[Boltzmann equation in r²SCAN+U, with Ge's mass set to 180.9] Ni2GeO4 (nickel orthogermanate) (space group Fd-3m, #227), temperature: 600, mass of: Ge, mass: 180.9 (remark: without scattering by spins): mean lattice thermal conductivity at 600 K by the Boltzmann equation in r2SCAN+U, with one element's mass changed = 14.54 W/(m K), lattice thermal conductivity in its best direction at 600 K by the Boltzmann equation in r2SCAN+U, with one element's mass changed = 14.54 W/(m K), lattice thermal conductivity in its worst direction at 600 K by the Boltzmann equation in r2SCAN+U, with one element's mass changed = 14.54 W/(m K), ratio of the best direction's lattice thermal conductivity to the worst's at 600 K by the Boltzmann equation in r2SCAN+U, with one element's mass changed = 1.00, mean lattice thermal conductivity with one isotope of each element at 600 K by the Boltzmann equation in r2SCAN+U, with one element's mass changed = 14.94 W/(m K), lattice thermal conductivity along a at 600 K by the Boltzmann equation in r2SCAN+U, with one element's mass changed = 14.54 W/(m K)
[Boltzmann equation in r²SCAN+U, with Ti's mass set to 125] CrO5Ti2 (space group P-1, #2), temperature: 600, mass of: Ti, mass: 125.0 (remark: without scattering by spins): mean lattice thermal conductivity at 600 K by the Boltzmann equation in r2SCAN+U, with one element's mass changed = 5.37 W/(m K), lattice thermal conductivity in its best direction at 600 K by the Boltzmann equation in r2SCAN+U, with one element's mass changed = 5.56 W/(m K), lattice thermal conductivity in its worst direction at 600 K by the Boltzmann equation in r2SCAN+U, with one element's mass changed = 5.08 W/(m K), ratio of the best direction's lattice thermal conductivity to the worst's at 600 K by the Boltzmann equation in r2SCAN+U, with one element's mass changed = 1.09, mean lattice thermal conductivity with one isotope of each element at 600 K by the Boltzmann equation in r2SCAN+U, with one element's mass changed = 5.40 W/(m K), lattice thermal conductivity along a at 600 K by the Boltzmann equation in r2SCAN+U, with one element's mass changed = 5.25 W/(m K)